{"compound": "galena (PbS)", "space_group": "Fm-3m", "system": "interstitial Ni", "method": "HSE06", "shortest Ni–S bond length, q = +2 [Å]": 2.33, "shortest Ni–S bond length, q = +1 [Å]": 2.24, "shortest Ni–S bond length, q = 0 [Å]": 2.14}